Computed values

| crystal | symmetry | system | method | remark | result | measured |
|---|---|---|---|---|---|---|
| C10H16N2Se2 | P-1, No. 2 | under 1 GPa | vdW-DF2 | - | calculated minimum direct band gap 2.432 eV | - |
| C49 zirconium disilicide | - | uniaxially strained by +0.75% along [100] | r2SCAN meta-GGA | - | spectral reflectance at 589 nm 52.21 %; real part of the complex refractive index at 589 nm 4.284; imaginary refractive index (589 nm) 2.817; real part of the complex refractive index at 193 nm 1.685; imaginary refractive index (193 nm) 2.979 | unstrained ZrSi2 (Cmcm): refractive index = 3.544 |
| SrZrO3 | Cmcm | - | DFT (PBEsol) | doubtful | hole conductivity effective mass (directional harmonic mean) 1.806 m_e | - |
| Zr3NbGa2C2 | P3m1 | - | vdW-DF | - | near-Fermi-level density of states (DOS, window half-width ≈ 0.4 eV) 0.383 states/eV per atom | - |
| SnGe3Se2Te2 | Pm | +6.75% shear strain between [010] and [001] | DFT-LDA | doubtful: the gap is so narrow that the bands may be crossed or inverted | calculated minimum direct band gap 0.381 eV | - |
| MgFeO2 | P4/mmm | - | TM | doubtful: it includes the strain energy of another functional's geometry | enthalpy of formation -1.87 eV per atom | - |
| K2GeBr6 | I4/m, No. 87 | - | r2SCAN meta-GGA | - | strong-absorption onset (α = 10 μm⁻¹) 2.389 eV; spectral reflectance at 589 nm 14.36 %; real part of the complex refractive index at 589 nm 2.164; imaginary refractive index (589 nm) 0.312; real part of the complex refractive index at 193 nm 2.392; imaginary refractive index (193 nm) 0.532 | - |
| MgPb2ZnTe4 | P3m1 | - | mTASK | - | electron effective mass 0.44 m_e | - |